First-principles data

A neutral Si antisite on the Au site in Pd2AuSi4 in R-3m, #166 (periodic cell with 28 atoms) was studied in vdW-DF2, where its density of states within about 0.4 eV of the Fermi energy equals 0.327 states/eV per atom.